Computed values

| crystal | space group | system | theory | remark | incompressibility [GPa] |
|---|---|---|---|---|---|
| CuPt-ordered AsGa<sub>2</sub>P | - | same cell size and shape as Al<sub>2</sub>PAs | GFN1-xTB (tight binding) | - | 92 |
| NiAs-type NbS | - | - | vdW-DF2 | doubtful: it relaxed to a cell whose proportions differ from the given one's by over 8% | 129 |
| Hf<sub>5</sub>N<sub>6</sub>Ti | C2/m, #12 | - | MACE-MPA-0 (machine-learned potential) | - | 277 |
| C<sub>5</sub>MoSi<sub>4</sub> | P3m1, #156 | - | PET-OMAD-S (machine-learned potential) | - | 214 |